We ran rev-vdW-DF2 on BCl3 adsorbed on bare TiC(100) (coverage 0.82 per nm², intact) and found that its closest bonding distance of adsorbate Cl to surface Ti is 2.48 angstrom.